DFT results

lithium hexahydridoplatinate(IV) [No. 225] was studied in PBEsol, where its lowest zone-center optical phonon frequency (negative if imaginary) equals 195.8 cm^-1, its mean electronic dielectric constant ε∞ equals 4.441, its directionally averaged long-wavelength refractive index equals 2.107 and its birefringence (ne − no) equals 0.000. CsPSSe₂ [No. 71] (uniaxial [100] strain of -1.6%) was studied in HSE06, where its computed smallest direct gap equals 2.354 eV, its strain energy Es equals 0.567 meV/atom and its longitudinal stress in uniaxial tension (+) or compression (−) equals -0.330 GPa. intermetallic LiYAuIn [No. 216] was studied in MACE-MPA-0 (machine-learned potential), where its lowest zone-center optical phonon frequency (negative if imaginary) equals 104.6 cm^-1. Within PBEsol, Al₄N₃P [No. 121] is found to have a computed band gap Eg of 0.8 eV. Within r2SCAN, GeLi₂MgTe₄ [No. 82] is found to have a bulk modulus of 27 GPa. AcCuOTe [No. 129] (+1% isotropic strain within the (001) plane) was studied in PBEsol, where its volume equals 21 Å^3/atom. Within PBEsol, Ba₄Ag₃AuSb₄ (barium silver gold antimonide) [No. 5] is found to have a formation energy per atom of -0.8 eV/atom. Cd₅Hg₃S₈ (cadmium mercury sulfide) [No. 156] was studied in PET-MAD-S 1.6+D3(BJ) (machine-learned potential), where its lowest zone-center optical phonon frequency (negative if imaginary) equals 13.89 cm^-1.